Calculated properties

tetragonal TaNb₂O₃ (P4/mmm, #123) by r2SCAN meta-GGA → r.m.s. velocity on the Fermi surface 6.51 10⁵ m/s